DFT results

With DFT (PBEsol), we obtain for wurtzite AlN with silicon substituted on 6.25% of cation sites and a compensating cation-vacancy concentration of 2.08% of cation sites ((0001) film at +1% biaxial strain, one quasi-random Al44Si3N48 cell, uniform polarization reversal through the layered hexagonal structure) (remark: the same calculation in r2SCAN+rVV10 missed its lab check; real films switch at far lower fields) an intrinsic switching field from the maximum slope of the energy path, forward of 29.5 MV/cm and an intrinsic coercive field from the maximum slope of the switching path, backward of 29.5 MV/cm. Calculations on vacancy-compensated La-doped Pca2₁ ZrO2, La on 6.25% of cation sites and vacancies on 1.56% of O sites ((001) film at +1% biaxial strain, one quasi-random Zr30La2O63 cell, uniform polarization reversal through the tetragonal structure) with DFT-LDA (remark: the same calculation in r2SCAN+rVV10 missed its lab check; the tetragonal structure is distorted; real films switch at far lower fields) yield an intrinsic switching field from the maximum slope of the energy path, forward of 13.9 MV/cm and an intrinsic coercive field from the maximum slope of the switching path, backward of 9.0 MV/cm. Calculations on vacancy-compensated Y-doped Pca2₁ HfO2, Y on 6.25% of cation sites and vacancies on 1.56% of O sites ((111) film at -3% biaxial strain, one quasi-random Hf30Y2O63 cell, uniform polarization reversal with the polar and spacer layers swapping roles) with DFT-LDA (remark: the same calculation in r2SCAN+rVV10 missed its lab check; real films switch at far lower fields) yield an intrinsic switching field from the maximum slope of the energy path, forward of 9.8 MV/cm and an intrinsic coercive field from the maximum slope of the switching path, backward of 8.1 MV/cm. With r2SCAN meta-GGA, we obtain for polar orthorhombic (Pca21) HfO2 with Se on 3.12% of the anion sites (stress-free, Hf32O62Se2 cell, uniform polarization reversal with oxygen crossing the cation planes, through Pbcm) (remark: the same calculation in r2SCAN+rVV10 missed its lab check; real films switch at far lower fields) an intrinsic switching field from the maximum slope of the energy path, forward of 13.5 MV/cm and an intrinsic coercive field from the maximum slope of the switching path, backward of 13.5 MV/cm. Calculations on polar orthorhombic (Pca21) HfO2 with Se on 1.56% of the anion sites (stress-free, Hf32O63Se cell, uniform polarization reversal with oxygen crossing the cation planes, through Pbcm) with DFT-LDA (remark: the same calculation in r2SCAN+rVV10 missed its lab check; real films switch at far lower fields) yield an intrinsic switching field from the maximum slope of the energy path, forward of 16.4 MV/cm and an intrinsic coercive field from the maximum slope of the switching path, backward of 16.3 MV/cm. With r2SCAN meta-GGA, we obtain for vacancy-compensated Gd-doped Pca2₁ HfO2, Gd on 6.25% of cation sites and vacancies on 1.56% of O sites ((001) film at -1% biaxial strain, one quasi-random Hf30Gd2O63 cell, uniform polarization reversal with the polar and spacer layers swapping roles) (remark: the same calculation in r2SCAN+rVV10 missed its lab check; real films switch at far lower fields) an intrinsic switching field from the maximum slope of the energy path, forward of 14.9 MV/cm and an intrinsic coercive field from the maximum slope of the switching path, backward of 9.7 MV/cm. Calculations on wurtzite-type AlN with calcium substituted on 16.7% and zirconium on 16.7% of the cation sites ((0001) film at +2% biaxial strain, one quasi-random Al32Ca8Zr8N48 cell, uniform polarization reversal through the layered hexagonal structure) with r2SCAN+rVV10 (remark: this method missed its lab check; real films switch at far lower fields) yield an intrinsic switching field from the maximum slope of the energy path, forward of 20.3 MV/cm and an intrinsic coercive field from the maximum slope of the switching path, backward of 20.5 MV/cm. With r2SCAN meta-GGA, we obtain for vacancy-compensated Be-doped Pca2₁ HfO2, Be on 3.12% of cation sites and vacancies on 1.56% of O sites ((111) film at -2% biaxial strain, one quasi-random Hf31BeO63 cell, uniform polarization reversal with the polar and spacer layers swapping roles) (remark: the same calculation in r2SCAN+rVV10 missed its lab check; real films switch at far lower fields) an intrinsic switching field from the maximum slope of the energy path, forward of 12.9 MV/cm and an intrinsic coercive field from the maximum slope of the switching path, backward of 21.5 MV/cm. With DFT-LDA, we obtain for polar orthorhombic (Pca21) Hf0.25Zr0.75O2 with Ti on 3.12% of the cation sites (stress-free, one quasi-random Zr24Hf7TiO64 cell, uniform polarization reversal with oxygen crossing the cation planes, through Pbcm) (remark: the same calculation in r2SCAN+rVV10 missed its lab check; real films switch at far lower fields) an intrinsic switching field from the maximum slope of the energy path, forward of 14.7 MV/cm and an intrinsic coercive field from the maximum slope of the switching path, backward of 14.7 MV/cm. With r2SCAN meta-GGA, we obtain for wurtzite-type AlN with beryllium substituted on 4.17% and germanium on 4.17% of the cation sites (stress-free, one quasi-random Al44Be2Ge2N48 cell, uniform polarization reversal through the layered hexagonal structure) (remark: the same calculation in r2SCAN+rVV10 missed its lab check; real films switch at far lower fields) an intrinsic switching field from the maximum slope of the energy path, forward of 32.7 MV/cm and an intrinsic coercive field from the maximum slope of the switching path, backward of 33.0 MV/cm. With r2SCAN meta-GGA, we obtain for polar orthorhombic (Pca21) ZrO2 with Se on 1.56% of the anion sites (stress-free, Zr32O63Se cell, uniform polarization reversal through the tetragonal structure) (remark: the same calculation in r2SCAN+rVV10 missed its lab check; the tetragonal structure is distorted; real films switch at far lower fields) an intrinsic switching field from the maximum slope of the energy path, forward of 11.4 MV/cm and an intrinsic coercive field from the maximum slope of the switching path, backward of 19.9 MV/cm. With r2SCAN+rVV10, we obtain for Pca2₁ Hf0.5Zr0.5O2 with Ge on 6.25% and Ce on 6.25% of the cation sites (stress-free, one quasi-random Hf14Zr14Ge2Ce2O64 cell, uniform polarization reversal through the tetragonal structure) (remark: this method missed its lab check; the path passes a structure below both polar states; probably an upper bound; real films switch at far lower fields) an intrinsic switching field from the maximum slope of the energy path, forward of 7.1 MV/cm and an intrinsic coercive field from the maximum slope of the switching path, backward of 10.8 MV/cm. With DFT (PBEsol), we obtain for vacancy-compensated Ca-doped Pca2₁ Hf0.75Zr0.25O2, Ca on 6.25% of cation sites and vacancies on 3.12% of O sites (stress-free, one quasi-random Hf23Zr7Ca2O62 cell, uniform polarization reversal with oxygen crossing the cation planes, through Pbcm) (remark: the same calculation in r2SCAN+rVV10 missed its lab check; real films switch at far lower fields) an intrinsic switching field from the maximum slope of the energy path, forward of 18.8 MV/cm and an intrinsic coercive field from the maximum slope of the switching path, backward of 18.8 MV/cm. Calculations on vacancy-compensated Al-doped Pca2₁ Hf0.5Zr0.5O2, Al on 6.25% of cation sites and vacancies on 1.56% of O sites ((001) film at +1% biaxial strain, one quasi-random Hf15Zr15Al2O63 cell, uniform polarization reversal with oxygen crossing the cation planes, through Pbcm) with DFT (PBEsol) (remark: the same calculation in r2SCAN+rVV10 missed its lab check; real films switch at far lower fields) yield an intrinsic switching field from the maximum slope of the energy path, forward of 18.1 MV/cm and an intrinsic coercive field from the maximum slope of the switching path, backward of 15.4 MV/cm. Calculations on vacancy-compensated Al-doped Pca2₁ Hf0.25Zr0.75O2, Al on 6.25% of cation sites and vacancies on 1.56% of O sites (stress-free, one quasi-random Zr23Hf7Al2O63 cell, uniform polarization reversal with oxygen crossing the cation planes, through Pbcm) with DFT-LDA (remark: the same calculation in r2SCAN+rVV10 missed its lab check; real films switch at far lower fields) yield an intrinsic switching field from the maximum slope of the energy path, forward of 17.6 MV/cm and an intrinsic coercive field from the maximum slope of the switching path, backward of 14.9 MV/cm. With DFT-LDA, we obtain for polar orthorhombic (Pca21) ZrO2 with uncompensated vacancies on 1.56% of the O sites ((111) film at +2% biaxial strain, Zr32O63 cell, uniform polarization reversal with the polar and spacer layers swapping roles) (remark: the same calculation in r2SCAN+rVV10 missed its lab check; real films switch at far lower fields) an intrinsic switching field from the maximum slope of the energy path, forward of 8.3 MV/cm and an intrinsic coercive field from the maximum slope of the switching path, backward of 6.9 MV/cm. Calculations on wurtzite-type AlN with lithium substituted on 8.33% and titanium on 16.7% of the cation sites (stress-free, one quasi-random Al36Ti8Li4N48 cell, uniform polarization reversal through the layered hexagonal structure) with r2SCAN+rVV10 (remark: this method missed its lab check; real films switch at far lower fields) yield an intrinsic switching field from the maximum slope of the energy path, forward of 13.7 MV/cm and an intrinsic coercive field from the maximum slope of the switching path, backward of 15.2 MV/cm. With DFT-LDA, we obtain for Pca2₁ ZrO2 with Al on 3.12% and V on 3.12% of the cation sites (stress-free, one quasi-random Zr30AlVO64 cell, uniform polarization reversal through the tetragonal structure) (remark: the same calculation in r2SCAN+rVV10 missed its lab check; real films switch at far lower fields) an intrinsic switching field from the maximum slope of the energy path, forward of 10.9 MV/cm and an intrinsic coercive field from the maximum slope of the switching path, backward of 9.5 MV/cm. Calculations on polar orthorhombic Hf0.5Zr0.5O2 (No. 29) with 3.12% of the anions replaced by N and 1.56% of the O sites vacant to balance charge ((001) film at -2% biaxial strain, one quasi-random Hf16Zr16O61N2 cell, uniform polarization reversal through the tetragonal structure) with DFT-LDA (remark: the same calculation in r2SCAN+rVV10 missed its lab check; real films switch at far lower fields) yield an intrinsic switching field from the maximum slope of the energy path, forward of 11.4 MV/cm and an intrinsic coercive field from the maximum slope of the switching path, backward of 8.0 MV/cm. With r2SCAN+rVV10, we obtain for indium-doped wurtzite GaN (16.7% of cation sites) ((0001) film at -1% biaxial strain, one quasi-random Ga40In8N48 cell, uniform polarization reversal through the layered hexagonal structure) (remark: this method missed its lab check; real films switch at far lower fields) an intrinsic switching field from the maximum slope of the energy path, forward of 47.7 MV/cm and an intrinsic coercive field from the maximum slope of the switching path, backward of 47.7 MV/cm. Calculations on lutetium-doped wurtzite GaN (33.3% of cation sites) ((0001) film at +3% biaxial strain, one quasi-random Ga32Lu16N48 cell, uniform polarization reversal through the layered hexagonal structure) with r2SCAN+rVV10 (remark: this method missed its lab check; real films switch at far lower fields) yield an intrinsic switching field from the maximum slope of the energy path, forward of 19.5 MV/cm and an intrinsic coercive field from the maximum slope of the switching path, backward of 19.5 MV/cm. With DFT-LDA, we obtain for yttrium-doped wurtzite AlN (33.3% of cation sites) ((0001) film at -3% biaxial strain, one quasi-random Al32Y16N48 cell, uniform polarization reversal through the layered hexagonal structure) (remark: the same calculation in r2SCAN+rVV10 missed its lab check; real films switch at far lower fields) an intrinsic switching field from the maximum slope of the energy path, forward of 47.5 MV/cm and an intrinsic coercive field from the maximum slope of the switching path, backward of 46.3 MV/cm. Calculations on wurtzite-type AlN with zinc substituted on 16.7% and zirconium on 16.7% of the cation sites ((0001) film at +2% biaxial strain, one quasi-random Al32Zn8Zr8N48 cell, uniform polarization reversal through the layered hexagonal structure) with DFT (PBEsol) (remark: the same calculation in r2SCAN+rVV10 missed its lab check; real films switch at far lower fields) yield an intrinsic switching field from the maximum slope of the energy path, forward of 17.1 MV/cm and an intrinsic coercive field from the maximum slope of the switching path, backward of 16.7 MV/cm. Calculations on polar orthorhombic Hf0.5Zr0.5O2 (space group Pca2_1) with 6.25% of the cations replaced by Sc and 3.12% of the anions replaced by H (stress-free, one quasi-random Hf15Zr15Sc2O62H2 cell, uniform polarization reversal with the polar and spacer layers swapping roles) with r2SCAN+rVV10 (remark: this method missed its lab check; another path to the same state is lower; real films switch at far lower fields) yield an intrinsic switching field from the maximum slope of the energy path, forward of 18.5 MV/cm and an intrinsic coercive field from the maximum slope of the switching path, backward of 15.6 MV/cm. With DFT (PBEsol), we obtain for Pca2₁ ZrO2 with Mg on 3.12% and W on 3.12% of the cation sites (stress-free, one quasi-random Zr30MgWO64 cell, uniform polarization reversal through the tetragonal structure) (remark: the same calculation in r2SCAN+rVV10 missed its lab check; real films switch at far lower fields) an intrinsic switching field from the maximum slope of the energy path, forward of 7.2 MV/cm and an intrinsic coercive field from the maximum slope of the switching path, backward of 10.7 MV/cm. With DFT-LDA, we obtain for Pca2₁ ZrO2 with Zn on 6.25% and W on 6.25% of the cation sites (stress-free, one quasi-random Zr28Zn2W2O64 cell, uniform polarization reversal through the tetragonal structure) (remark: the same calculation in r2SCAN+rVV10 missed its lab check; real films switch at far lower fields) an intrinsic switching field from the maximum slope of the energy path, forward of 5.7 MV/cm and an intrinsic coercive field from the maximum slope of the switching path, backward of 9.2 MV/cm. Calculations on Pca2₁ ZrO2 with La on 3.12% and V on 3.12% of the cation sites (stress-free, one quasi-random Zr30LaVO64 cell, uniform polarization reversal with the polar and spacer layers swapping roles) with DFT (PBEsol) (remark: the same calculation in r2SCAN+rVV10 missed its lab check; real films switch at far lower fields) yield an intrinsic switching field from the maximum slope of the energy path, forward of 6.7 MV/cm and an intrinsic coercive field from the maximum slope of the switching path, backward of 7.6 MV/cm. With DFT (PBEsol), we obtain for dysprosium-doped wurtzite AlN (25% of cation sites) (stress-free, one quasi-random Al36Dy12N48 cell, uniform polarization reversal through the layered hexagonal structure) (remark: the same calculation in r2SCAN+rVV10 missed its lab check; real films switch at far lower fields) an intrinsic switching field from the maximum slope of the energy path, forward of 23.8 MV/cm and an intrinsic coercive field from the maximum slope of the switching path, backward of 21.8 MV/cm. With r2SCAN meta-GGA, we obtain for polar orthorhombic (Pca21) ZrO2 with Zn on 3.12% of the cation sites and W on 3.12% of the cation sites (stress-free, one quasi-random Zr30ZnWO64 cell, uniform polarization reversal with oxygen crossing the cation planes, through Pbcm) (remark: the same calculation in r2SCAN+rVV10 missed its lab check; real films switch at far lower fields) an intrinsic switching field from the maximum slope of the energy path, forward of 14.4 MV/cm and an intrinsic coercive field from the maximum slope of the switching path, backward of 14.4 MV/cm. Calculations on vacancy-compensated La-doped Pca2₁ HfO2, La on 6.25% of cation sites and vacancies on 1.56% of O sites ((111) film at +1% biaxial strain, one quasi-random Hf30La2O63 cell, uniform polarization reversal with the polar and spacer layers swapping roles) with r2SCAN+rVV10 (remark: this method missed its lab check; real films switch at far lower fields) yield an intrinsic switching field from the maximum slope of the energy path, forward of 15.2 MV/cm and an intrinsic coercive field from the maximum slope of the switching path, backward of 11.4 MV/cm. With r2SCAN meta-GGA, we obtain for wurtzite AlN with Ca on 8.33% of the cation sites and Ti on 8.33% of the cation sites ((0001) film at 0% biaxial strain, one quasi-random Al40Ca4Ti4N48 cell, uniform polarization reversal through the layered hexagonal structure) (remark: the same calculation in r2SCAN+rVV10 missed its lab check; real films switch at far lower fields) an intrinsic switching field from the maximum slope of the energy path, forward of 32.9 MV/cm and an intrinsic coercive field from the maximum slope of the switching path, backward of 31.7 MV/cm. Calculations on wurtzite ZnO with silicon substituted on 2.08% of cation sites and a compensating cation-vacancy concentration of 2.08% of cation sites (stress-free, one quasi-random Zn46SiO48 cell, uniform polarization reversal through the layered hexagonal structure) with r2SCAN meta-GGA (remark: the same calculation in r2SCAN+rVV10 missed its lab check; real films switch at far lower fields) yield an intrinsic switching field from the maximum slope of the energy path, forward of 18.7 MV/cm and an intrinsic coercive field from the maximum slope of the switching path, backward of 18.9 MV/cm.